Computed values

Task: estimate the DFT-PBEsol result for orthorhombic SrNiF4 (Cmc21) (remark: not the ground state).
Answer: total magnetic moment per atom 0.33 μ_B/atom

Q: What does DFT-PBEsol give for a film, in (001) orientation, of Ti5MoMn6 (roughly 12 Å in thickness, a {110} face of the cubic parent, outermost titanium substituted with niobium)?
A: The total magnetic moment per atom is 0.26 μ_B/atom.

Q: What does DFT-r2SCAN give for a 2D sheet of rhombohedral Li2OsCl6 (R-3) (2 ML)?
A: The total magnetic moment per atom is 0.22 μ_B/atom.

Q: What does DFT-HSE06 give for monoclinic MnCoFe2Pt4Pd2Ni2 (Pm)?
A: The total magnetic moment per atom is 1.41 μ_B/atom.

Task: estimate the MS-B86bl result for tetragonal TmFe2Si2 (I4/mmm).
Answer: total magnetic moment per atom 0.66 μ_B/atom

Task: estimate the DFT-PBEsol result for monoclinic Mg2Co3CuO6 (Pm) (remark: not the ground state).
Answer: total magnetic moment per atom 0.69 μ_B/atom

Task: estimate the DFT-HSE06 result for a (010)-oriented monoclinic Cs4IrO4 surface (C2/m) (6.7 Å thick film).
Answer: total magnetic moment per atom 0.33 μ_B/atom

Q: What does HISS give for a 2D sheet of monoclinic CuF3 (C2/m) (2 ML)?
A: The total magnetic moment per atom is 0.50 μ_B/atom.

Q: What does v2-sregTM give for tetragonal UCuSb2 (P4/nmm)?
A: The total magnetic moment per atom is 0.61 μ_B/atom.

Task: estimate the DFT-r2SCAN result for a (100)-oriented monoclinic Sr3Cr2O8 surface (C2) (12.9 Å thick film).
Answer: total magnetic moment per atom 0.15 μ_B/atom

Q: What does TM give for a (110)-oriented cubic MnRhNiAl surface (F-43m) (8.3 Å thick film)?
A: The total magnetic moment per atom is 1.08 μ_B/atom.

Task: estimate the r2SCAN+rVV10 result for a (110)-oriented cubic MnAl surface (Pm-3m) (10.3 Å thick film).
Answer: total magnetic moment per atom 1.70 μ_B/atom